Calculated properties

Q: What does DFT (r2SCAN) give for a thin (11-20)-oriented layer of LaYCu<sub>2</sub>Si<sub>2</sub> (about 8 Å thick (on the ordered crystal's own axes))?
A: The work function Φ is 3.5 eV.

Q: What does BLYP give for the Co<sub>3</sub>Pt<sub>2</sub>Al(110) surface (space group P4/mmm) (7.6 Å film)?
A: The work function Φ is 4.3 eV.

Task: estimate the DFT (r2SCAN) result for the NbV<sub>2</sub>Ga<sub>2</sub>(001) surface (space group C2/m) (14.5 Å film) (remark: doubtful: the cells may be in different spin or electronic states, so their differences needn't come from the stated change).
Answer: work function Φ 3.5 eV

Task: estimate the DFT (LDA) result for the NiCu<sub>5</sub>(100) surface (space group C2/m) (11.3 Å film).
Answer: work function Φ 4.6 eV

Q: What does DFT (PBEsol) give for a thin (10-10)-oriented layer of MgZn<sub>2</sub>O<sub>3</sub> (about 10 Å thick ({211} on the underlying cubic axes)) (remark: doubtful)?
A: The work function Φ is 5.2 eV.

Task: estimate the r2SCAN+D3(BJ) result for a two-dimensional crystal of SnAsSe<sub>3</sub> (space group P6<sub>3</sub>mc) (3 layers).
Answer: work function Φ 5.1 eV

Task: estimate the DFT (r2SCAN) result for a thin (100)-oriented layer of BaRhPdSb<sub>2</sub> (about 9 Å thick (on the ordered crystal's own axes), with Co for the outermost Rh) (remark: doubtful).
Answer: work function Φ 3.8 eV

Task: estimate the DFT (r2SCAN) result for the Nb<sub>2</sub>MoCo(110) surface (space group Fm-3m) (4.4 Å film) (remark: doubtful).
Answer: work function Φ 4.4 eV

Task: estimate the WC result for the La<sub>4</sub>RuIr(100) surface (space group Cmmm) (14.1 Å film).
Answer: work function Φ 2.7 eV

Task: estimate the HISS result for the La<sub>5</sub>GaSe<sub>4</sub>(100) surface (space group I4/m) (4.8 Å film).
Answer: work function Φ 2.6 eV

Task: estimate the mBEEF result for the (010) surface of BaMg5Ga2 (space group Immm) (12.2 Å film).
Answer: work function Φ 3.4 eV

Q: What does TASK give for a thin (100)-oriented layer of ordered W<sub>0.5</sub>Mo<sub>0.5</sub> (about 8 Å thick, with Ta for the outermost Mo)?
A: The work function Φ is 3.6 eV.

Q: What does HSEsol give for the YIrSi(010) surface (space group Pnma) (4.2 Å film)?
A: The work function Φ is 2.7 eV.

Q: What does DFT (r2SCAN) give for a thin (11-20)-oriented layer of La<sub>6</sub>Co<sub>2</sub>Pd (about 14 Å thick ({10-10} on the underlying hexagonal axes))?
A: The work function Φ is 2.6 eV.

Q: What does HSE03 give for the MgLaIrSi<sub>2</sub>(100) surface (space group I-4m2) (8.2 Å film)?
A: The work function Φ is 3.6 eV.

Task: estimate the hybrid DFT (HSE06) result for the ScAuIn(10-10) surface (space group P6<sub>3</sub>/mmc) (4.1 Å film).
Answer: work function Φ 3.1 eV

Q: What does DFT (PBEsol) give for a thin (001)-oriented layer of Ca<sub>8</sub>Mg<sub>2</sub>Rh (about 13 Å thick (on the ordered crystal's own axes), with Ba for the outermost Ca)?
A: The work function Φ is 2.6 eV.

Task: estimate the DFT (LDA) result for the Fe<sub>2</sub>NiGa(100) surface (space group I4/mmm) (6.9 Å film).
Answer: work function Φ 4.5 eV

Q: What does hybrid DFT (HSE06) give for the MnCo<sub>3</sub>(0001) surface (space group R-3m) (9.9 Å film) (remark: doubtful)?
A: The work function Φ is 4.8 eV.

Q: What does r2SCAN+SOC give for the (11-20) surface of LaGa2Ge2 (space group P-3m1) (8.8 Å film)?
A: The work function Φ is 3.7 eV.

Q: What does DFT (PBEsol) give for the VMn<sub>2</sub>As(110) surface (space group Fm-3m) (12.0 Å film) (remark: doubtful)?
A: The work function Φ is 4.5 eV.

Q: What does DFT (r2SCAN) give for the (100) surface of Nb4VGe3 (space group I4/mcm) (10.0 Å film)?
A: The work function Φ is 4.3 eV.

Q: What does DFT (PBEsol) give for the (010) surface of AuCoS2 (space group P2/c) (13.2 Å film)?
A: The work function Φ is 5.1 eV.

Q: What does DFT (r2SCAN) give for the (110) surface of Nb4VMn5 (space group P4/mmm) (6.3 Å film) (remark: doubtful)?
A: The work function Φ is 4.4 eV.

Task: estimate the r2SCAN+SOC result for a sheet of NbTe5 (space group Cmcm) (1 layer).
Answer: work function Φ 4.2 eV

Task: estimate the hybrid DFT (HSE06) result for the (11-20) surface of La3P2S (space group P-3m1) (6.3 Å film).
Answer: work function Φ 2.8 eV

Q: What does DFT (PBEsol) give for the (100) surface of TaNb2Ru5 (space group Pbam) (5.4 Å film)?
A: The work function Φ is 4.3 eV.

Task: estimate the hybrid DFT (HSE06) result for a (11-20) film of Pt2Zn4AlSi (about 10 Å thick (on the ordered crystal's own axes), with Pd for the outermost Pt).
Answer: work function Φ 4.8 eV

Task: estimate the DFT (PBEsol) result for the HfRhAl(100) surface (space group Pnma) (12.6 Å film).
Answer: work function Φ 3.3 eV

Task: estimate the vdW-DF3-opt2 result for the (110) surface of TiNb2Sn (space group F-43m) (9.3 Å film).
Answer: work function Φ 4.5 eV

Task: estimate the hybrid DFT (HSE06) result for a thin (001)-oriented layer of BaIrAs<sub>2</sub> (about 11 Å thick (on the ordered crystal's own axes), with Ru for the outermost Ir).
Answer: work function Φ 3.4 eV

Q: What does hybrid DFT (HSE06) give for a thin (110)-oriented layer of LaYInGa (about 8 Å thick, with Tl for the outermost In)?
A: The work function Φ is 3.5 eV.